Simulation summary

According to SevenNet-l3i5 (machine-learned potential), CuBiO3 (R-3c, No. 167) has a formation energy of -0.75 eV atom⁻¹. According to PBE, fluorite iridium dioxide (Fm-3m, No. 225) has a near-Fermi-level density of states (DOS, window half-width ≈ 0.2 eV) of 0.465 states/eV per atom, a mean Fermi velocity ⟨v_F⟩ of 4.600 10⁵ m/s and a total-energy difference E − E_Pa-3 of 325.4 meV/atom. At the SevenNet-l3i5 (machine-learned potential) level, MgZn4O5 (Cm, No. 8) (under biaxial strain of +2% in the (100) plane) shows an average volume per atom of 12.6 Å^3/atom. According to r2SCAN, WMoGe2Si2 (P4/mmm, No. 123) (remark: doubtful: it includes the strain energy of another functional's geometry) has a formation energy of -0.18 eV atom⁻¹. According to LDA, FeCuSi2 (Pmn2_1, No. 31) (remark: doubtful: it includes the strain energy of another functional's geometry) has a formation energy of -0.20 eV atom⁻¹. According to PBEsol, HfTeF2 (P4/mmm) (-1% biaxial strain in the (001) plane) (remark: doubtful) has a unit cell dimension a of 4.063 Å. According to PBEsol, Ga2AlAs3 (P3m1, No. 156) (under biaxial strain of +3% in the (0001) plane) (remark: without LO-TO splitting) has a highest phonon wavenumber at q = 0 (without LO–TO splitting) of 354 cm-1. According to PBE, CaTiO2Te (P4/mmm, No. 123) has an elastic stiffness constant C33 of 119.7 GPa, an elastic stiffness constant C44 of 19.56 GPa, an isotropic Poisson ratio (VRH) of 0.271, a polycrystalline P-wave velocity of 5.824 km s⁻¹, a transverse acoustic velocity v_T in polycrystalline form of 3.264 km s⁻¹ and a Debye temperature Θ_D from the average sound velocity of 410.2 K. At the PBE level, SnGe3HfSiN8 (Pm, No. 6) (ε_[100] = +0.75%, uniaxial) shows a calculated band gap E_g of 1.43 eV. According to PET-MAD-S 1.6 (machine-learned potential), titanium monosilicide (TiSi) (Cmmm, No. 65) (+1.6% axial strain along [001] at fixed cross-section) (remark: without LO-TO splitting) has a highest phonon wavenumber at q = 0 (without LO–TO splitting) of 346 cm-1. According to rigid-ion Morse (force field), zirconium titanate (ZrTiO4) (Pmn2_1, No. 31) (under biaxial strain of -1.6% in the (010) plane) has an average volume per atom of 19.0 Å^3/atom. According to SCAN, Ca2PH (P-6m2, No. 187) (at 6 gigapascals) has a harmonic mean of the directional hole effective masses of 1.154 m0.